First-principles data

| Compound | Case | Theory | Remark | Ratio of the proton's diffusivity to the deuteron's (at 100 °C) | Ratio of the proton's diffusivity to the deuteron's (at 200 °C) | Ratio of the proton's diffusivity to the deuteron's (at 300 °C) | Ratio of the proton's diffusivity to the deuteron's (at 400 °C) |
|---|---|---|---|---|---|---|---|
| H_i in a-InGaZnO₄ | structure 7, 168 atoms per cell | r²SCAN + transition-state theory | a learned potential made the glass; not checked against measurements | 3.8 | 2.9 | 2.4 | 2.1 |